Calculated properties

PBEsol on r2SCAN geometries run on MIM structure with a monoclinic HfO2(010) dielectric, TiN(001) electrodes and 7.5 × 10¹⁴ cm⁻² of excess O, N vacancy (4.4 Å into the electrode from the electrode's outer plane; nearest its centre are Ti at 2.2 Å, Ti at 2.2 Å and Ti at 2.3 Å) in a stack (remark: atoms' shifts narrowly missed their lab check; one small model of the interface) finished: initial-state contribution to the defect-induced N 1s binding-energy shift ΔE_B, averaged over 4 atoms 2.9 Å from the defect center (algebraically higher of 2 distinct shifts at that distance) = 0.07 eV, change in N 1s binding energy on introducing the defect (initial-state model, 5-atom average at 3.0 Å from the defect centre) = 0.07 eV